r2SCAN+rVV10//rev-vdW-DF2 predicts that CpH adsorbed on Si-terminated PtSi(011) (axes b < a < c) (remark: the same calculation in rev-vdW-DF2 missed its lab check on binding energies) has a free energy of adsorption with harmonic vibrational contributions at 200 °C and 10 Pa of -1.16 eV, a free energy of adsorption with harmonic vibrational contributions at 300 °C and 10 Pa of -0.88 eV and a free energy of adsorption with harmonic vibrational contributions at 400 °C and 10 Pa of -0.60 eV.
r2SCAN+rVV10//rev-vdW-DF2 predicts that N$_2$H$_4$ on Rh(211) (remark: the same calculation in rev-vdW-DF2 missed its lab check on binding energies; the slab's lower magnetic state isn't used) has a free energy of adsorption with harmonic vibrational contributions at 200 °C and 10 Pa of -0.70 eV, a free energy of adsorption with harmonic vibrational contributions at 300 °C and 10 Pa of -0.45 eV and a free energy of adsorption with harmonic vibrational contributions at 400 °C and 10 Pa of -0.20 eV.
r2SCAN+rVV10//rev-vdW-DF2 predicts that the Ir(CH$_2$CHCH$_2$)$_3$ adsorbate on the Al/Ir-terminated IrAl(110) facet (remark: the same calculation in rev-vdW-DF2 missed its lab check on binding energies) has a free energy of adsorption with harmonic vibrational contributions at 200 °C and 10 Pa of 0.43 eV, a free energy of adsorption with harmonic vibrational contributions at 300 °C and 10 Pa of 0.72 eV and a free energy of adsorption with harmonic vibrational contributions at 400 °C and 10 Pa of 1.01 eV.
r2SCAN+rVV10//rev-vdW-DF2 predicts that atomic Cl adsorbed on Si-terminated TaSi2(10-12) (remark: the same calculation in rev-vdW-DF2 missed its lab check on binding energies) has a free energy of adsorption with harmonic vibrational contributions at 200 °C and 10 Pa of -2.71 eV, a free energy of adsorption with harmonic vibrational contributions at 300 °C and 10 Pa of -2.50 eV and a free energy of adsorption with harmonic vibrational contributions at 400 °C and 10 Pa of -2.29 eV.
r2SCAN+rVV10//rev-vdW-DF2 predicts that surface-bound SiHCl$_3$ on silicon-terminated tetragonal WSi$_2$(112) (remark: the same calculation in rev-vdW-DF2 missed its lab check on binding energies) has a free energy of adsorption with harmonic vibrational contributions at 200 °C and 10 Pa of 0.78 eV, a free energy of adsorption with harmonic vibrational contributions at 300 °C and 10 Pa of 1.01 eV and a free energy of adsorption with harmonic vibrational contributions at 400 °C and 10 Pa of 1.24 eV.
r2SCAN+rVV10//rev-vdW-DF2 predicts that Co(CH$_2$CHCH$_2$)(CO)$_3$ on Co(0001) (remark: the same calculation in rev-vdW-DF2 missed its lab check on binding energies; its magnetic state may differ from rev-vdW-DF2's) has a free energy of adsorption with harmonic vibrational contributions at 200 °C and 10 Pa of -1.38 eV, a free energy of adsorption with harmonic vibrational contributions at 300 °C and 10 Pa of -1.08 eV and a free energy of adsorption with harmonic vibrational contributions at 400 °C and 10 Pa of -0.78 eV.
r2SCAN+rVV10//rev-vdW-DF2 gives HBr on Mo(321) (remark: the same calculation in rev-vdW-DF2 missed its lab check on binding energies) a free energy of adsorption with harmonic vibrational contributions at 200 °C and 10 Pa of 0.37 eV, a free energy of adsorption with harmonic vibrational contributions at 300 °C and 10 Pa of 0.58 eV and a free energy of adsorption with harmonic vibrational contributions at 400 °C and 10 Pa of 0.79 eV.
rev-vdW-DF2 predicts that AlH$_2$(N(CH$_3$)$_2$) adsorbate on the Al-terminated (110) surface of Al$_3$Ta (remark: this method missed its lab check on binding energies) has a free energy of adsorption with harmonic vibrational contributions at 200 °C and 10 Pa of -1.05 eV, a free energy of adsorption with harmonic vibrational contributions at 300 °C and 10 Pa of -0.76 eV and a free energy of adsorption with harmonic vibrational contributions at 400 °C and 10 Pa of -0.48 eV.
RPBE//rev-vdW-DF2 predicts that adsorbed O$_2$ on the Al-terminated γ-TiAl(110) surface (remark: the same calculation in rev-vdW-DF2 missed its lab check on binding energies; a stray imaginary mode, so a lower structure may lie near; some starts fell apart, so it may be short-lived) has a free energy of adsorption with harmonic vibrational contributions at 200 °C and 10 Pa of -0.37 eV, a free energy of adsorption with harmonic vibrational contributions at 300 °C and 10 Pa of -0.14 eV and a free energy of adsorption with harmonic vibrational contributions at 400 °C and 10 Pa of 0.08 eV.
RPBE//rev-vdW-DF2 gives adsorbed Cl atom on Ti$_5$Si$_3$(0001) with mixed Si–Ti termination (remark: the same calculation in rev-vdW-DF2 missed its lab check on binding energies; its magnetic state may differ from rev-vdW-DF2's; the program warned about an electronic state) a free energy of adsorption with harmonic vibrational contributions at 200 °C and 10 Pa of -3.42 eV, a free energy of adsorption with harmonic vibrational contributions at 300 °C and 10 Pa of -3.20 eV and a free energy of adsorption with harmonic vibrational contributions at 400 °C and 10 Pa of -2.99 eV.
RPBE//rev-vdW-DF2 predicts that Al(N(CH3)2)Cl2 adsorbed on Al-terminated RuAl(100) (remark: the same calculation in rev-vdW-DF2 missed its lab check on binding energies) has a free energy of adsorption with harmonic vibrational contributions at 200 °C and 10 Pa of -0.20 eV, a free energy of adsorption with harmonic vibrational contributions at 300 °C and 10 Pa of 0.10 eV and a free energy of adsorption with harmonic vibrational contributions at 400 °C and 10 Pa of 0.39 eV.
rev-vdW-DF2 gives AlF$_2$I/Al$_3$Ti(110) (Al-terminated) (remark: this method missed its lab check on binding energies) a free energy of adsorption with harmonic vibrational contributions at 200 °C and 10 Pa of -0.92 eV, a free energy of adsorption with harmonic vibrational contributions at 300 °C and 10 Pa of -0.65 eV and a free energy of adsorption with harmonic vibrational contributions at 400 °C and 10 Pa of -0.38 eV.
optB88-vdW//rev-vdW-DF2 gives the Si-terminated MoSi$_2$(10-11) slab (hexagonal bulk structure) with CH$_3$C(CH$_2$)CH$_3$ adsorbed (remark: the same calculation in rev-vdW-DF2 missed its lab check on binding energies) a free energy of adsorption with harmonic vibrational contributions at 200 °C and 10 Pa of 0.07 eV, a free energy of adsorption with harmonic vibrational contributions at 300 °C and 10 Pa of 0.34 eV and a free energy of adsorption with harmonic vibrational contributions at 400 °C and 10 Pa of 0.62 eV.
optB88-vdW//rev-vdW-DF2 gives Ni(Me-amd)2 adsorbed on Ni/Si-terminated NiSi(111) (Me-amd: N,N'-dimethylacetamidinate) (remark: the same calculation in rev-vdW-DF2 missed its lab check on binding energies) a free energy of adsorption with harmonic vibrational contributions at 200 °C and 10 Pa of -3.11 eV, a free energy of adsorption with harmonic vibrational contributions at 300 °C and 10 Pa of -2.74 eV and a free energy of adsorption with harmonic vibrational contributions at 400 °C and 10 Pa of -2.37 eV.
optB88-vdW//rev-vdW-DF2 gives cyclo[CH2CH2CH2CH2CH2] adsorbed on Si-terminated NiSi2(111) (remark: the same calculation in rev-vdW-DF2 missed its lab check on binding energies) a free energy of adsorption with harmonic vibrational contributions at 200 °C and 10 Pa of 0.66 eV, a free energy of adsorption with harmonic vibrational contributions at 300 °C and 10 Pa of 0.89 eV and a free energy of adsorption with harmonic vibrational contributions at 400 °C and 10 Pa of 1.11 eV.
r2SCAN+rVV10//rev-vdW-DF2 predicts that the C$_6$H$_6$ adsorbate on (021)-oriented C49 TiSi$_2$ terminated by its Si plane (lattice constants a < c < b) (remark: the same calculation in rev-vdW-DF2 missed its lab check on binding energies) has a free energy of adsorption with harmonic vibrational contributions at 200 °C and 10 Pa of 0.60 eV, a free energy of adsorption with harmonic vibrational contributions at 300 °C and 10 Pa of 0.82 eV and a free energy of adsorption with harmonic vibrational contributions at 400 °C and 10 Pa of 1.04 eV.
rev-vdW-DF2 gives CH3Cl adsorbed on Ir(111) (remark: this method missed its lab check on binding energies) a free energy of adsorption with harmonic vibrational contributions at 200 °C and 10 Pa of 0.54 eV, a free energy of adsorption with harmonic vibrational contributions at 300 °C and 10 Pa of 0.76 eV and a free energy of adsorption with harmonic vibrational contributions at 400 °C and 10 Pa of 0.97 eV.
rev-vdW-DF2 gives WOF on W(110) (remark: this method missed its lab check on binding energies) a free energy of adsorption with harmonic vibrational contributions at 200 °C and 10 Pa of -4.92 eV, a free energy of adsorption with harmonic vibrational contributions at 300 °C and 10 Pa of -4.63 eV and a free energy of adsorption with harmonic vibrational contributions at 400 °C and 10 Pa of -4.34 eV.
rev-vdW-DF2 predicts that CH4 adsorbed on Si-terminated Mo3Si(110) (remark: this method missed its lab check on binding energies) has a free energy of adsorption with harmonic vibrational contributions at 200 °C and 10 Pa of 0.64 eV, a free energy of adsorption with harmonic vibrational contributions at 300 °C and 10 Pa of 0.79 eV and a free energy of adsorption with harmonic vibrational contributions at 400 °C and 10 Pa of 0.94 eV.
r2SCAN+rVV10//rev-vdW-DF2 gives the AlClF$_2$ adsorbate on the Al/Ni-terminated NiAl(110) facet (remark: the same calculation in rev-vdW-DF2 missed its lab check on binding energies) a free energy of adsorption with harmonic vibrational contributions at 200 °C and 10 Pa of -0.87 eV, a free energy of adsorption with harmonic vibrational contributions at 300 °C and 10 Pa of -0.60 eV and a free energy of adsorption with harmonic vibrational contributions at 400 °C and 10 Pa of -0.34 eV.
optB88-vdW//rev-vdW-DF2 predicts that HF adsorbed on Si-terminated IrSi(011) (axes b < a < c) (remark: the same calculation in rev-vdW-DF2 missed its lab check on binding energies) has a free energy of adsorption with harmonic vibrational contributions at 200 °C and 10 Pa of 0.61 eV, a free energy of adsorption with harmonic vibrational contributions at 300 °C and 10 Pa of 0.80 eV and a free energy of adsorption with harmonic vibrational contributions at 400 °C and 10 Pa of 0.99 eV.
optB88-vdW//rev-vdW-DF2 predicts that Rh(acac)(CO)2 adsorbed on Si-terminated MnP-type RhSi(011) (axes b < a < c) (acac: acetylacetonate) (remark: the same calculation in rev-vdW-DF2 missed its lab check on binding energies) has a free energy of adsorption with harmonic vibrational contributions at 200 °C and 10 Pa of -1.51 eV, a free energy of adsorption with harmonic vibrational contributions at 300 °C and 10 Pa of -1.21 eV and a free energy of adsorption with harmonic vibrational contributions at 400 °C and 10 Pa of -0.92 eV.
optB88-vdW//rev-vdW-DF2 predicts that MoOCl$_2$/Mo$_5$Si$_3$(110) (Si-terminated) (remark: the same calculation in rev-vdW-DF2 missed its lab check on binding energies) has a free energy of adsorption with harmonic vibrational contributions at 200 °C and 10 Pa of -2.34 eV, a free energy of adsorption with harmonic vibrational contributions at 300 °C and 10 Pa of -2.02 eV and a free energy of adsorption with harmonic vibrational contributions at 400 °C and 10 Pa of -1.71 eV.
optB88-vdW//rev-vdW-DF2 gives SiCl$_3$CH$_3$ on Ru(0001) (remark: the same calculation in rev-vdW-DF2 missed its lab check on binding energies) a free energy of adsorption with harmonic vibrational contributions at 200 °C and 10 Pa of 0.50 eV, a free energy of adsorption with harmonic vibrational contributions at 300 °C and 10 Pa of 0.74 eV and a free energy of adsorption with harmonic vibrational contributions at 400 °C and 10 Pa of 0.98 eV.
r2SCAN+rVV10//rev-vdW-DF2 gives N(CH3)3 adsorbed on Al/Co-terminated CoAl(110) (remark: the same calculation in rev-vdW-DF2 missed its lab check on binding energies; the slab's lower magnetic state isn't used) a free energy of adsorption with harmonic vibrational contributions at 200 °C and 10 Pa of 0.30 eV, a free energy of adsorption with harmonic vibrational contributions at 300 °C and 10 Pa of 0.55 eV and a free energy of adsorption with harmonic vibrational contributions at 400 °C and 10 Pa of 0.79 eV.
rev-vdW-DF2 gives CH3CHCCCH2 adsorbed on Ru/Si-terminated CsCl-type RuSi(110) (remark: this method missed its lab check on binding energies) a free energy of adsorption with harmonic vibrational contributions at 200 °C and 10 Pa of -0.91 eV, a free energy of adsorption with harmonic vibrational contributions at 300 °C and 10 Pa of -0.59 eV and a free energy of adsorption with harmonic vibrational contributions at 400 °C and 10 Pa of -0.28 eV.
rev-vdW-DF2 predicts that the HI adsorbate on the Co/Si-terminated CoSi(100) facet (remark: this method missed its lab check on binding energies) has a free energy of adsorption with harmonic vibrational contributions at 200 °C and 10 Pa of 0.31 eV, a free energy of adsorption with harmonic vibrational contributions at 300 °C and 10 Pa of 0.53 eV and a free energy of adsorption with harmonic vibrational contributions at 400 °C and 10 Pa of 0.74 eV.
optB88-vdW//rev-vdW-DF2 predicts that Al(CH$_3$)Cl$_2$ on Ni(111) (remark: the same calculation in rev-vdW-DF2 missed its lab check on binding energies; a bond is so stretched that an adsorbate may be little more than its pieces; some starts fell apart, so it may be short-lived) has a free energy of adsorption with harmonic vibrational contributions at 200 °C and 10 Pa of -0.49 eV, a free energy of adsorption with harmonic vibrational contributions at 300 °C and 10 Pa of -0.24 eV and a free energy of adsorption with harmonic vibrational contributions at 400 °C and 10 Pa of 0.01 eV.
rev-vdW-DF2 gives NO/CoSi$_2$(111) (Si-terminated) (remark: this method missed its lab check on binding energies) a free energy of adsorption with harmonic vibrational contributions at 200 °C and 10 Pa of -0.48 eV, a free energy of adsorption with harmonic vibrational contributions at 300 °C and 10 Pa of -0.22 eV and a free energy of adsorption with harmonic vibrational contributions at 400 °C and 10 Pa of 0.04 eV.
optB88-vdW//rev-vdW-DF2 predicts that AlH(CH$_3$)Cl adsorbate on the aluminum-terminated (001) face of θ-CuAl$_2$ (remark: the same calculation in rev-vdW-DF2 missed its lab check on binding energies) has a free energy of adsorption with harmonic vibrational contributions at 200 °C and 10 Pa of -0.43 eV, a free energy of adsorption with harmonic vibrational contributions at 300 °C and 10 Pa of -0.17 eV and a free energy of adsorption with harmonic vibrational contributions at 400 °C and 10 Pa of 0.10 eV.
rev-vdW-DF2 predicts that Zn(iPr-amd)(C2H5) adsorbed on Cu(111) (iPr-amd: N,N'-diisopropylacetamidinate) (remark: this method missed its lab check on binding energies; some starts fell apart, so it may be short-lived) has a free energy of adsorption with harmonic vibrational contributions at 200 °C and 10 Pa of 0.10 eV, a free energy of adsorption with harmonic vibrational contributions at 300 °C and 10 Pa of 0.43 eV and a free energy of adsorption with harmonic vibrational contributions at 400 °C and 10 Pa of 0.76 eV.
optB88-vdW//rev-vdW-DF2 gives HCl adsorbed on Al/Sc-terminated Al3Sc(111) (remark: the same calculation in rev-vdW-DF2 missed its lab check on binding energies; some starts fell apart, so it may be short-lived) a free energy of adsorption with harmonic vibrational contributions at 200 °C and 10 Pa of 0.54 eV, a free energy of adsorption with harmonic vibrational contributions at 300 °C and 10 Pa of 0.72 eV and a free energy of adsorption with harmonic vibrational contributions at 400 °C and 10 Pa of 0.90 eV.